PBEsol predicts that BiInO8V2 (I-4m2) has an orientationally averaged effective hole mass (harmonic average) of 1.290 m₀ and a highest Γ-point phonon frequency of the simulation cell of 891.4 cm^-1.
PBEsol predicts that F5SrTi (C2/c) (at 3 gigapascals) has a total magnetic moment per atom of 0.14 μ_B/atom.
r2SCAN gives GaZn2Zr (I4/mmm) (in the unit cell of ZrGaAl2) a calculated electronic band gap of 0.00 eV.
PET-OMAD-S+D3(BJ) (machine-learned potential) predicts that GaAl2P3 (P3m1) (+3% uniaxial strain along [0001]) has a volume per atom of 20.2 A^3/atom.
PBEsol gives Al2GaP2Sb (I-4m2) (remark: doubtful) a ⟨ε_∞⟩ of 10.96, an orientation-averaged phonon thermal conductivity at room temperature of 22.89 W m⁻¹ K⁻¹, a κ_ph(300 K) perpendicular to the c axis of 26.61 W m⁻¹ K⁻¹, an orientation-averaged phonon thermal conductivity at room temperature for isotopically pure material of 23.45 W m⁻¹ K⁻¹ and a n_∞ (orientational average) of 3.311.
r2SCAN gives Ga2SbSe (R-3m) a heat of formation of -0.14 eV per atom.
r2SCAN gives AlIn2N4Sc (Cmmm) (uniaxial strain ε = -2% along [001]) a unit-cell parameter a of 6.356 Å, a b-axis lattice constant of 9.045 Å, a c of 3.128 Å, a crystallographic density D_x of 6.605 g cm⁻³, a ⟨d_NN⟩ of 2.187 Å and a shortest N–X distance (X in the first shell) of 2.130 Å.
rMS-RPBEl gives AlGaScZn2 (Imm2) a DOS within ~0.2 eV of E_F of 0.231 states/eV per atom.
SevenNet-0+D3(BJ) (machine-learned potential) gives O9Pb3SnZr2 (P3m1) a Voigt–Reuss–Hill shear modulus of 41.47 GPa, a Hill-averaged Young's modulus of 112.0 GPa, an elastic constant C11 of 220.9 GPa, an elastic constant C12 of 92.13 GPa, an elastic constant C13 of 80.57 GPa and an elastic constant C33 of 185.5 GPa.
PET-OMat-S (machine-learned potential) gives As2NiSrTi (I-4m2) a compression modulus of 65 GPa.
HSE06 predicts that NbNi5 (Cmmm) (remark: without LO-TO splitting) has a highest phonon wavenumber at q = 0 (without LO–TO splitting) of 265 cm^-1.
HSE06 predicts that C2N3Nb6O (Cm) (+1.2% (001) biaxial strain) has a calculated electronic band gap of 0.00 eV.
r2SCAN gives AgAlS2 (P3m1) a calculated electronic band gap of 2.31 eV. Experiment gives AgAlS2 (chalcopyrite, I-42d) a band gap of 3.13 eV.
r2SCAN+D3(BJ) gives PSiTe2Ti2 (P-4m2) (in the unit cell of Hf2SiPTe2) a ⟨d_NN⟩ of 2.697 Å and an average Ti-site bond length (8 nearest neighbors) of 2.760 Å.
LDA predicts that AlN3Y2 (Immm) (+0.8% (010) biaxial strain) has a volume per atom of 12.5 A^3/atom.
HSEsol+SOC gives SrPbCu2O2Se2 (P3m1) a DOS within ~0.2 eV of E_F of 0.503 states/eV per atom.